Calculated properties

According to PBEsol, a neutral Ar interstitial in lautite (CuAsS) (Pnma) (24-atom cell) has a density of states within about 0.4 eV of the Fermi energy of 0.172 states/eV per atom.
According to HSE06, a neutral nitrogen monovacancy (site 6 of 6) in GaAl$_2$N$_3$ (Cm) (24-atom cell) (remark: doubtful) has a M$_{tot}$ per cell of 0.500 μB and a maximum atom-resolved spin moment of 0.049 μB.
At the r²SCAN level, Ga$_4$AlPAs$_4$ (Imm2) shows a lattice parameter a of 3.981 Å, a length of lattice vector b of 19.89 Å, a lattice constant c of 5.620 Å, a density ρ of 4.750 g/cc, a mean NN distance of 2.420 Å and an average bond length from Ga to its 4 closest atoms of 2.440 Å.
According to PBE+D3(BJ), In$_2$CTe (11-20) (R3m) (8.0 Å film) has an ionisation energy of 4.9 eV.